## Br1 N1 Na1 Ti1 [#160], biaxially strained by +1.5% in the (0001) plane
PBEsol results
remark: doubtful
DOS near EF (about ±0.2 eV): 0.338 states/eV per atom
spin polarisation near the Fermi level: 68.99 %